DFT results

Calculations on NaC9H7O7 (P-1) (-1.5% uniaxial strain along [001]) with HSE06 hybrid DFT yield a computed lowest direct bandgap of 4.489 eV.

Calculations on LaZnAl2Ga (I4mm) (on the lattice of LaZnAl2Si) with r2SCAN meta-GGA yield an average nearest-neighbor distance of 2.637 Å and an average of the 5 shortest interatomic distances from the Ga site of 2.579 Å.

With PET-MAD-S 1.6 (machine-learned potential), we obtain for GeSi6C (Amm2, orthorhombic) a V/N of 17.6 Å^3/atom.

With HSE06 hybrid DFT, we obtain for NaMgBiI6 (P312, trigonal) a formation energy of -1.00 eV per atom.

With r2SCAN meta-GGA, we obtain for NbV3 (P4/nmm) a density of states within about 0.2 eV of the Fermi energy of 1.470 states/eV per atom.

With DFT (PBEsol), we obtain for Al3PAs2 (P-3m1, trigonal) (remark: doubtful) a density of states within about 0.2 eV of the Fermi energy of 0.362 states/eV per atom.

Calculations on In2Sc3BN6 (Pm, monoclinic) with HSE06 hybrid DFT (remark: doubtful: it includes the strain energy of another functional's geometry) yield a formation energy of -0.86 eV per atom.

Calculations on TaV2Ni6Hg3 (Cmmm, orthorhombic) with PBEsol+DMFT yield a maximum dynamically screened moment of a d shell in the paramagnetic state of 0.557 Bohr magnetons, a largest instantaneous d-electron local moment of 1.990 Bohr magnetons and a quasiparticle mass enhancement of 1.427.

With SevenNet-l3i5 (machine-learned potential), we obtain for RbBi2NbSe6 (C2/m, monoclinic) a formation energy of -0.62 eV per atom.

With DFT (PBEsol), we obtain for Zr2Ti2C3 (C2/m, monoclinic) a formation energy of -0.87 eV per atom.

Calculations on Cu3VS3Te (R3m, rhombohedral) with DFT-LDA yield a computed lowest direct bandgap of 1.250 eV.

With r2SCAN meta-GGA, we obtain for Ca2Ni2Al (Immm, orthorhombic) a density of states within about 0.2 eV of the Fermi energy of 0.478 states/eV per atom.

Calculations on CdH2F4 (Fddd, orthorhombic) with GLLB-SC (remark: doubtful) yield a directional harmonic mean hole mass ⟨1/m_h*⟩⁻¹ of 3.649 m_0.

Calculations on SnPbCd2Br4I4 (P-1, triclinic) ((100) plane strained biaxially by +2.25%) with r2SCAN+rVV10+SOC yield an effective mass of electrons of 0.63 m_0.

With rVV10, we obtain for C12H24N2Te2 (P-1) (remark: without LO-TO splitting) a maximum zone-center phonon frequency (no LO-TO splitting) of 3115 cm-1.

Calculations on Pd2AlPb3 (Fmm2) with optPBE-vdW yield a V/N of 23.0 Å^3/atom.

Calculations on GaB3N4 (Imm2, orthorhombic) (P = 8 GPa) with r2SCAN+D3(BJ) yield a lattice parameter a of 2.622 Å, a lattice parameter b of 11.75 Å, a c-axis length of 4.712 Å, a ρ_calc of 3.619 g cm⁻³, an average nearest-neighbor distance of 1.490 Å and a distance from boron to the closest atom in its first coordination shell of 1.341 Å.

Calculations on Ni3Pt4Cu (P4/mmm, tetragonal) with r2SCAN+rVV10 yield a V/N of 13.1 Å^3/atom.

With DFT-LDA, we obtain for CuGeNS (R3m, rhombohedral) a density of states within about 0.2 eV of the Fermi energy of 0.238 states/eV per atom and an average v_F of 3.377 10⁵ m/s.

Calculations on Ti2Ir (Fd-3m, cubic) ((111) plane strained biaxially by +2.4%) with PET-OMAD-S (machine-learned potential) yield a V/N of 16.3 Å^3/atom.

Calculations on ordered Cd0.4Hg0.6Te0.1S0.3Se0.6 (Pm, monoclinic) with B1WC (remark: doubtful) yield a computed band gap E_g of 0.15 eV.

With CHGNet 0.3.0 (machine-learned potential), we obtain for La2Ni4InSi3 (P-4m2, tetragonal) (-1.5% strain applied along the [100] axis) a strain-induced change in total energy of 0.469 meV atom⁻¹ and a σ (uniaxial, tension positive) of -0.598 GPa.

With DFT (PBEsol), we obtain for CaLiP (P6_3/mmc, hexagonal) (remark: without LO-TO splitting) a maximum zone-center phonon frequency (no LO-TO splitting) of 470 cm-1.

Calculations on Ni3PtAu2Cu9 (Cm) with PET-OMat-S (machine-learned potential) yield a formation energy of 0.07 eV per atom.